Calculated properties

compound  symmetry  case  measured  theory  remark  electron affinity [eV]
(11-20)-oriented w-boron nitride surface  -  12.8 Å slab  BN (cubic, F-43m): electron affinity -0.3 eV  DFT-LDA  -  3.11
(10-11)-oriented PbSb2O6-type strontium metaantimonate surface  -  10.5 Å slab  -  DFT-LDA  -  5.21
TaP (tantalum phosphide)  I41md  (110)-oriented surface, 8.3 Å slab  -  LAK  -  3.92
CsCl  -  (001) film, about 11 Å thick, with Tl for the outermost Cs  -  rSCAN  -  2.80
InBr  Cmcm  sheet, 2 layers  -  DFT-LDA  -  3.36
(10-10)-oriented wurtzite magnesium telluride surface  -  4.0 Å slab  -  DFT (r2SCAN)  -  2.64
CdAl2HfO6 (cadmium aluminum hafnium oxide)  P-3m1  (11-20)-oriented surface, 6.8 Å slab  -  HSE06@PBE  -  3.00
WMoO6  Pmn21  sheet, 1 layer  -  DFT (PBE)  doubtful  6.91
iron pyrite (FeS2)  -  (001)-oriented surface, 7.9 Å slab  -  DFT-LDA  doubtful  4.75
(001)-oriented scheelite-type rubidium pertechnetate surface  -  9.8 Å slab  -  DFT-LDA  -  4.23
(11-20)-oriented ordered AlP0.5As0.25Sb0.25 surface  R3m  10.1 Å slab  -  DFT (PBE)  -  4.52
(100)-oriented Sc2S2Se surface  I-4m2  11.3 Å slab  -  DFT (r2SCAN)  -  5.62